Computed values

With r2SCAN meta-GGA, we obtain for the (110) surface of fcc Co (7.5 Å thick film) a mean density of states in a window of roughly ±0.2 eV centred on EF of 0.934 states/eV per atom, a DOS spin polarization near EF of -64.43 % and a largest local spin magnetic moment μ_spin of 2.053 Bohr magnetons.
With PET-OMat-S (machine-learned potential), we obtain for the (11-20) surface of trigonal Ge₃C [#156] (5.4 Å thick film) a surface energy σ of 0.50 J m-2.
Calculations on the (100) surface of NiCu2 [Immm] (5.0 Å film) with GGA-PBEsol yield a surface energy σ of 2.19 J m-2.
With GGA-PBEsol, we obtain for rhombohedral Ti₂Pt₂GeSi [#160] an elastic constant C13 of 113.6 GPa, an elastic constant C33 of 295.2 GPa and an elastic constant C44 of 61.31 GPa.
Calculations on tetragonal LaNbO₄ [#88] with GGA-PBEsol yield a ΔEf of -3.26 eV/atom.
Calculations on a (110) film of InP (about 8 Å thick, with As for the outermost P) with HSE06@PBE yield a calculated minimum direct energy gap of 1.644 eV.
With rSCAN, we obtain for the (110) surface of cubic C [#227] (H-capped slab of thickness 16.4 Å) (remark: doubtful: it includes the strain energy of another functional's geometry) a surface formation energy with respect to the bulk and H₂ molecules of -0.902 J m-2.
Calculations on a V(Sn)× center in Ti₂CSn MAX phase (32-atom simulation cell) with GGA-PBE yield a mean density of states in a window of roughly ±0.4 eV centred on EF of 0.560 states/eV per atom.
Calculations on monoclinic Pd₆BiSb₃Se₄ [#8] with GGA-PBE yield a calculated density of 8.349 g/cm³, an average nearest-neighbor distance ⟨dNN⟩ of 2.576 angstrom, an a of 11.89 angstrom, a lattice parameter b of 8.427 angstrom, a c lattice constant of 8.384 angstrom and a β angle of the conventional unit cell of 133.6 deg.
With PBE0@PBE, we obtain for the (001) surface of rutile MgF₂ [#136] (10.8 Å thick film) a calculated minimum direct energy gap of 8.946 eV. As measured, bulk MgF2 (P42/mnm) has an optical gap of 11.8 eV (single crystal).
Calculations on a two-dimensional structure of tetragonal LiSbO₂ [#99] (1-layer slab) with DFT-LDA (remark: doubtful) yield an electron affinity χ of 3.31 eV.
Calculations on hexagonal Na₃Bi [#194] with GGA-PBEsol yield a V/N of 30.5 Å³ per atom.
With MACE-MPA-0 (machine-learned potential), we obtain for a Cu(Cd) center in trigonal CdAl₂HfO₆ [#164] (1/4 substitution) a substitution energy E_sub of 1.84 eV.
With GGA-PBE, we obtain for a two-dimensional structure of 1T-VTe₂ (1-layer slab) a mean density of states in a window of roughly ±0.2 eV centred on EF of 0.613 states/eV per atom, a DOS spin polarization near EF of -16.79 % and a largest local spin magnetic moment μ_spin of 0.716 Bohr magnetons.
With LAK, we obtain for a Zn(Cr) center in hexagonal Nb₂CrCo₃ [#194] (25% Zn-doped) a mean density of states in a window of roughly ±0.4 eV centred on EF of 1.043 states/eV per atom.
With HSE06@PBE, we obtain for an As(P)× center (site 3 of 4) in monoclinic In₃Ga₂P₄As [#8] (30-atom simulation cell) a calculated max. energy gap near EF of 1.144 eV and a calculated energy separation between the highest filled and lowest empty states of 1.144 eV.
With GGA-PBEsol, we obtain for a neutral Pt vacancy (next to 2 Li, 8 Pt and 2 Zn) in LiPt6Zn [P4/mmm] (32-atom cell, from the pure elements) an E_f of 1.76 eV.
Calculations on the (11-20) surface of rhombohedral Li₂TaSbO₆ [#148] (10.4 Å thick film) with HSE06@PBE yield a valence band maximum below the vacuum level of 8.42 eV.
With DFT-LDA, we obtain for a V(Mg)× center (site 2 of 2) in orthorhombic Mg₃Zn₅O₈ [#38] (32-atom simulation cell) a mean outward displacement of first-shell atoms from the defect site of 0.221 angstrom and a max. displacement of host atoms of 0.297 angstrom.
Calculations on TaNbC2 [C2/m] with r2SCAN meta-GGA yield a ΔEf of -0.72 eV/atom.
Calculations on the (11-20) surface of Rb2SnF6 [P-3m1] (9.3 Å film) with GGA-PBE yield a surface energy σ of 0.27 J m-2.
With DFT-LDA, we obtain for a sheet of ReAg2Cl6 [R-3] (1 layer) a valence band maximum below the vacuum level of 6.33 eV.
With RPBE, we obtain for orthorhombic Cu₄In₃Sn [#25] a mean density of states in a window of roughly ±0.4 eV centred on EF of 0.332 states/eV per atom.
Calculations on a V(Mo)× center in 3R-MoTe₂ [#160] (Mo-rich case, periodic cell with 36 atoms) with vdW-DF-cx (remark: doubtful: it includes the strain energy of another functional's geometry) yield an E_f of 3.40 eV.